Computed values

A Si dangling bond (backed by three Si, a model of the Pb1 centre) near the interface of SiO₂/Si(001) (0.6 Å into the Si from interface 2, total charge 0, reaction: Si-H + HF → Si-F + H2) was studied in HISS (remark: one path at one site in one model; the products have a lower arrangement; not checked against measurements), where its energy of the final state relative to the neutral passivated site alone and HF in the gas equals -0.39 eV.
the reaction Ta(CH3)2NCl2* + H* → Ta(CH3)NCl2* + CH4* on N-terminated ε-TaN(10-11) was studied in rev-vdW-DF2 (remark: this method puts whole depositions too far uphill), where its reaction energy (each species adsorbed separately) equals -0.18 eV.